ErNiSi3 (No. 65), (131) surface plane, outermost layer NiSi3, subsurface 2 Er / r2SCAN meta-GGA / outward relaxation of surface Ni atoms relative to the slab center: -0.27 angstrom
A15 triniobium germanide, (100) surface plane, outermost layer half a plane of Nb, subsurface Nb2Ge / r2SCAN meta-GGA / outward relaxation of surface Nb atoms relative to the slab center: -0.10 angstrom
Ta3Ge (No. 86), (110) surface plane, outermost layer Ta, subsurface Ta and TaGe / r2SCAN meta-GGA / outward relaxation of surface Ta atoms relative to the slab center: -0.34 angstrom
Cr3Si-type Mo3Pt, (110) surface plane, outermost layer half a plane of Mo, subsurface Mo and Pt / r2SCAN meta-GGA / outward relaxation of surface Mo atoms relative to the slab center: -0.31 angstrom
NiPt (No. 141), (101) surface plane, outermost layer Ni, subsurface Pt / r2SCAN meta-GGA / outward relaxation of surface Ni atoms relative to the slab center: -0.19 angstrom
CrTi3S6 (No. 148), (0001) surface plane, outermost layer half a plane of Cr, subsurface 3 S / r2SCAN meta-GGA / outward relaxation of surface Cr atoms relative to the slab center: -0.24 angstrom
rhombohedral LaFeO3 (R-3c), (10-14) surface, ending in O over LaFeO / r2SCAN+U / outward relaxation of surface O atoms relative to the slab center: -0.25 angstrom
BaMnS2 (Cmcm), (010) surface, ending in S over Ba / r2SCAN+rVV10 / outward relaxation of surface S atoms relative to the slab center: -0.08 angstrom
MgGa2S4 (magnesium gallium sulfide) (No. 15), (010) surface plane, outermost layer MgGa2S4, subsurface 2 S / r2SCAN meta-GGA / outward relaxation of surface Mg atoms relative to the slab center: -0.35 angstrom / outward relaxation of surface Ga atoms relative to the slab center: -0.38 angstrom
Li2RhAl (No. 216), (100) surface plane, outermost layer half a plane of LiAl, subsurface LiRh / r2SCAN meta-GGA / outward relaxation of surface Al atoms relative to the slab center: -0.35 angstrom / outward relaxation of surface Li atoms relative to the slab center: 0.20 angstrom
Ni3B (trinickel boride) (No. 62), (010) surface plane, outermost layer Ni, subsurface NiB / r2SCAN meta-GGA / outward relaxation of surface Ni atoms relative to the slab center: -0.09 angstrom
SrRh2B2 (No. 70), (111) surface plane, outermost layer Sr, subsurface B / r2SCAN meta-GGA / outward relaxation of surface Sr atoms relative to the slab center: 0.12 angstrom
zinc-blende indium(III) phosphide, (100) surface plane, outermost layer half a plane of In, subsurface P / r2SCAN+rVV10 / outward relaxation of surface In atoms relative to the slab center: -1.11 angstrom
ZnBeSe2 (No. 33), (010) surface plane, outermost layer Se, subsurface ZnBe, pattern: 1 of 2 that end so / r2SCAN meta-GGA / outward relaxation of surface Se atoms relative to the slab center: 0.12 angstrom
CaIn2O4 (calcium indium oxide) (No. 227), (311) surface plane, outermost layer half a plane of In, subsurface 3 O / r2SCAN meta-GGA / outward relaxation of surface In atoms relative to the slab center: -0.41 angstrom
NaTbP2S6 (P-1), (-112) surface, ending in half a plane of S over half a plane of S and S / r2SCAN meta-GGA / outward relaxation of surface S atoms relative to the slab center: -0.17 angstrom